{"formula": "Co6 Ta1 V1", "sg": "P-6m2, No. 187", "xc": "SevenNet-l3i5 (machine-learned potential)", "lowest q = 0 optical phonon frequency ν_opt (minus sign if imaginary) [cm⁻¹]": 86.50}
{"formula": "cubic sodium tetraselenoantimonate", "case": "(001) in-plane biaxial strain of +2%", "xc": "DFT (PBEsol)", "lowest q = 0 optical phonon frequency ν_opt (minus sign if imaginary) [cm⁻¹]": 51.31}
{"formula": "Y3Sc2GaN6", "sg": "P3m1", "xc": "PET-OMAD-S (machine-learned potential)", "lowest q = 0 optical phonon frequency ν_opt (minus sign if imaginary) [cm⁻¹]": 69.78}
{"formula": "2H-CuAlO2", "sg": "P63/mmc", "case": "-3.6% biaxial strain in the (0001) plane, other dimensions held", "xc": "rigid-ion Morse (force field)", "lowest q = 0 optical phonon frequency ν_opt (minus sign if imaginary) [cm⁻¹]": -102.0}